| Crystal | Case | Theory | Remark | Result |
|---|---|---|---|---|
| clean Ru(0001) surface | reaction Ru(EtCp)2 → C14H17Ru* + H* (by C-H scission; Ru(EtCp)2 = bis(ethylcyclopentadienyl)ruthenium) at a full inhibitor layer of hexanethiol (bound by HexSH → C6H13S* + ½ H2; 5.7 per nm²), less one molecule per cell,, surface cell area 1.57 nm², p = 10 Pa | transition-state theory on r²SCAN+rVV10 | not checked against measurements; with estimated vibrations | base-10 logarithm of the unimolecular rate constant from the adsorbed state in s⁻¹ at 250 °C 1.0 |
| amorphous Al2O3 with 7.2 OH per nm² | bis(acetylacetonato)dioxomolybdenum adsorbed on a full inhibitor layer of bis(dimethylamino)dimethylsilane (bound by SiMe2(NMe2)2 + H* → SiC4H12N* + C2H7N; 1.8 per nm²), less one molecule per cell,, 1.11 nm² cell, gas at 10 Pa | transition-state theory on r²SCAN+rVV10 | not checked against measurements; crowded by its periodic images; one patch of a glass that a learned potential made; the slab has a lower form; with estimated vibrations | log10 θ_mol,eq (fractional, non-reactive) at 250 °C 0.0 |
| amorphous SiO2 with 4.1×10¹⁴ OH/cm² | H2 adsorbed on a full inhibitor layer of dichlorodimethylsilane (bound by SiMe2Cl2 + H* → SiC2H6Cl* + HCl; 2.8 per nm²), supercell area of 1.45 nm² | r²SCAN+rVV10 | one patch of a glass that a learned potential made; the slab has a lower form | adsorption-induced change in cell dipole moment, positive with the positive end outward 0.01 e Å; vibrational zero-point term in the adsorption energy 0.05 eV; harmonic entropy change of adsorption, ΔS_ads(250 °C, 1 bar) -70 J/(mol K) |
| amorphous HfO2 with 6.7×10¹⁴ OH/cm² | reaction O-H* + Hf(NO3)4 → O-Hf(NO3)3* + HNO3 at a full inhibitor layer of acetic acid (bound by AcOH + OH* → C2H3O2* + H2O; 6.7 per nm²), less one molecule per cell,, surface cell area 1.19 nm², p = 10 Pa | transition-state theory on HSE06-D3(BJ)//r²SCAN+rVV10 | not checked against measurements; a surface atom is drawn up, over an unknown barrier; from a constrained structure, not a true saddle; one patch of a glass that a learned potential made; with estimated vibrations | Arrhenius activation energy for reaction from the adsorbed state (250 °C) 1.43 eV; base-10 logarithm of the unimolecular rate constant from the adsorbed state in s⁻¹ at 250 °C -0.6; log10 of the rate constant of the reverse reaction in s⁻¹ at 250 °C 8.5; base-10 logarithm of the reactive sticking coefficient, 250 °C -7.4 |
| hydroxylated monoclinic ZrO2(-111), with 4.5 bridging OH per nm², carrying the product of Ru(dmbd)(CO)3 → Ru(dmbd)(CO)2* + CO | H2 adsorbed, 1.33 nm² cell | transition-state theory on ωB97M-V//r²SCAN+rVV10 | not checked against measurements | Arrhenius activation energy for molecular desorption (250 °C) 0.12 eV; lg(k_des/s⁻¹), molecular desorption, T = 150 °C 12.6; lg(k_des/s⁻¹), molecular desorption, T = 250 °C 12.9; lg(k_des/s⁻¹), molecular desorption, T = 350 °C 13.0; lg(k_des/s⁻¹), molecular desorption, T = 450 °C 13.1 |
| bare W(110) | reaction MoCp2H2 → C10H11Mo* + H* (by C-H scission; MoCp2H2 = bis(cyclopentadienyl)dihydridomolybdenum) at a full inhibitor layer of aniline (bound by aniline → C6H6N* + ½ H2; 2.7 per nm²), 1.48 nm² cell | r²SCAN+rVV10 | not checked against measurements; the inhibitors move aside, over an unknown barrier | ΔE, separated reactants → adsorbed products -0.41 eV |
| clean Cu(111) surface | reaction Ir(MeCp)(chd) → Ir(chd)* + MeCp* (Ir(MeCp)(chd) = (1,3-cyclohexadiene)(methylcyclopentadienyl)iridium) at a full inhibitor layer of aniline (bound by aniline → C6H6N* + ½ H2; 5.4 per nm²), supercell area of 1.48 nm² | optB88-vdW//r²SCAN+rVV10 | not checked against measurements; a surface atom is drawn up, over an unknown barrier; from a constrained structure, not a true saddle | ETS − E(separated reactants) 2.66 eV; energy barrier with respect to the adsorbed state 3.31 eV; transition-state destabilization by the inhibitor (positive if raised), inhibited minus uninhibited surface at their respective best sites 2.62 eV |
| bare TiN(100) | reaction Ru(tmm)(CO)3 → Ru(tmm)(CO)2* + CO* (Ru(tmm)(CO)3 = tricarbonyl(trimethylenemethane)ruthenium) at a full inhibitor layer of (dimethylamino)dimethyl(octyl)silane (bound by SiMe2(nOct)(NMe2) → SiC12H28N* + ½ H2; 1.1 per nm²), 1.78 nm² cell | r²SCAN+rVV10 | not checked against measurements; from a constrained structure, not a true saddle; other bonds change too; the top may be a constrained point on the way into the layer | ETS − E(separated reactants) 0.37 eV; energy barrier with respect to the adsorbed state 0.95 eV; transition-state destabilization by the inhibitor (positive if raised), inhibited minus uninhibited surface at their respective best sites 1.14 eV |
| β-Si3N4(0001) with 6.0 OH and 6.0 NH per nm², carrying the product of O-H* + Ru(EtCp)(NC4H4) → O-Ru(EtCp)* + pyrrole | reaction Ru(EtCp)* + H2 → RuH* + EtCpH, supercell area of 1.50 nm² | optB88-vdW//r²SCAN+rVV10 | not checked against measurements; other bonds change too; the slab has a lower form | ΔE, separated reactants → adsorbed products -0.52 eV; net reaction energy with reactants and products at infinite separation 2.74 eV; desorption energy E_des of the gas-phase product 3.25 eV |
| clean Pt(111) surface | H2 adsorbed on a full inhibitor layer of acetylacetone (enol) (bound by Hacac → C5H7O2* + ½ H2; 2.4 per nm²), supercell area of 1.67 nm² | RPBE//r²SCAN+rVV10 | r2SCAN+rVV10 missed its lab check on layers' densities and losses | non-dissociative adsorption energy (negative if bound) 0.02 eV |
| clean Mo(110) surface | H2 adsorbed on a full inhibitor layer of (diethylamino)trimethylsilane (bound by SiMe3(NEt2) → C4H10N* + SiC3H9*; 1.3 per nm²), supercell area of 1.54 nm² | rev-vdW-DF2//r²SCAN+rVV10 | r2SCAN+rVV10 missed its lab check on layers' densities and losses | non-dissociative adsorption energy (negative if bound) -0.14 eV |
| clean Rh(111) surface | reaction Hf(NMe2)4 → C8H23HfN4* + H* (by C-H scission; Hf(NMe2)4 = tetrakis(dimethylamido)hafnium) at a full inhibitor layer of (dimethylamino)trimethylsilane (bound by SiMe3(NMe2) → SiC5H14N* + ½ H2; 2.0 per nm²), surface cell area 0.99 nm², p = 10 Pa | transition-state theory on r²SCAN+rVV10 | not checked against measurements; r2SCAN+rVV10's magnetism here may be an artefact; with estimated vibrations | Arrhenius activation energy for reaction from the adsorbed state (250 °C) 0.62 eV; log10(ν / s⁻¹) of the reaction out of the adsorbed state at 250 °C 8.5; base-10 logarithm of the unimolecular rate constant from the adsorbed state in s⁻¹ at 250 °C 2.5; log10 of the rate constant of the reverse reaction in s⁻¹ at 250 °C 8.5; base-10 logarithm of the reactive sticking coefficient, 250 °C -7.9 |
| wurtzite CoO(0001) with 5.7 bridging OH per nm² (a model of native cobalt oxide) | MoO2Cl2 adsorbed on a full inhibitor layer of 3-hexyne (bound by hexyne + H* → C6H11*; 2.8 per nm²), surface cell area 1.40 nm², p = 10 Pa | transition-state theory on r²SCAN+rVV10 | not checked against measurements; with estimated vibrations | log10 θ_mol,eq (fractional, non-reactive) at 400 °C -9.7 |
| AlN(0001), with NH2 on three in four of the top Al atoms and NH3 on the rest | reaction N-H* + Si(nPr)(OMe)3 → N-Si(nPr)(OMe)2* + MeOH (Si(nPr)(OMe)3 = trimethoxy(propyl)silane), 1.00 nm² cell, gas at 10 Pa | transition-state theory on optB88-vdW//r²SCAN+rVV10 | r2SCAN+rVV10 missed its lab check on sticking probabilities; a higher saddle may lie on the way; an unconfirmed saddle; from a constrained structure, not a true saddle; the polar slab has an unscreened field | log10 of the net rate per site in s⁻¹ at 150 °C, ignoring competing reactions -18.6; log10 of the net rate per site in s⁻¹ at 250 °C, ignoring competing reactions -16.1; log10 of the net rate per site in s⁻¹ at 350 °C, ignoring competing reactions -14.3; log10 of the net rate per site in s⁻¹ at 450 °C, ignoring competing reactions -13.1 |
| GaN(0001) with 3/4 ML OH and 1/4 ML H2O on the top-layer Ga atoms | reaction O-H* + MoF6 → O-MoF5* + HF, supercell area of 1.05 nm² | ωB97M-V//r²SCAN+rVV10 | not checked against measurements; the polar slab has an unscreened field; the slab has a lower form | ΔE, separated reactants → adsorbed products -1.16 eV; net reaction energy with reactants and products at infinite separation -0.46 eV; reaction energy between isolated reactants and isolated products, surface annealed -0.88 eV; desorption energy E_des of the gas-phase product 0.70 eV |
| θ-TaN(0001), with a full layer of NH in the places of the next N | (dimethylamino)trimethylsilane adsorbed, supercell area of 0.89 nm² | r²SCAN+rVV10 | a structure isn't fully relaxed | nearest-neighbour distance from the molecule's N to surface H 2.22 Å; total Bader charge of the adsorbed molecule 0.00 e |